Computed values

Ti adatom defect in free-standing monolayer TiS3 by rev-vdW-DF2 (remark: depends on the cell's size; a carrier spreads over the cell; the same atoms are lower as another defect; not checked against measurements) => binding energy of the free neutral atom to the sheet (positive if bound) 6.30 eV
an adatom of F on free-standing monolayer WSe2 (2H) under 2% biaxial compression by r2SCAN+rVV10 (remark: not checked against measurements) => binding energy of the free neutral atom to the sheet (positive if bound) 1.52 eV
rhenium ad-atom on a single freestanding sheet of 2H-phase WS2 by HSE06 (remark: the same atoms are lower as another defect; not checked against measurements) => binding energy of the free neutral atom to the sheet (positive if bound) 0.21 eV
free-standing 2H-MoSe2 monolayer with an Cu interstitial inside the layer by r2SCAN+rVV10 (remark: the same atoms are lower as another defect; not checked against measurements) => binding energy of the free neutral atom to the sheet (positive if bound) -0.70 eV
cesium ad-atom on a single freestanding sheet of 2H-phase MoS2 by HSE06 (remark: depends on the cell's size; not checked against measurements) => binding energy of the free neutral atom to the sheet (positive if bound) 1.83 eV
H adatom defect in free-standing monolayer BiOCl by r2SCAN+rVV10 (remark: the same atoms are lower as another defect; not checked against measurements) => binding energy of the free neutral atom to the sheet (positive if bound) 0.13 eV